Computed values

Task: estimate the rVV10 result for Hf4TiS6Se4 [No. 156] (+1% uniaxial strain along [1-100]) (remark: without LO-TO splitting).
Answer: maximum zone-center phonon frequency (no LO-TO splitting) 313 1/cm